| crystal | symmetry | system | theory | result |
|---|---|---|---|---|
| Y2SnTe4 | C2/m | - | HSE06 + SOC | intrinsic conductivity normalised by the relaxation time τ at 600 K 0.0033 ×10¹⁸ per Ω m s; intrinsic conductivity normalised by the relaxation time τ at 900 K 0.076 ×10¹⁸ per Ω m s |
| Ca5SnS6 | C2/m, #12 | 300 K | r2SCAN | cutoff frequency for 50% of the phonon heat transport 62 cm^-1; cutoff frequency for 90% of the phonon heat transport 221 cm^-1 |